an O vacancy in amorphous InGaZnO4 (cooled at 3 K/ps), mean over sites by r²SCAN (remark: a learned potential made the glass; not checked against measurements) => lowest single-step vacancy migration energy, charge state +2 0.65 eV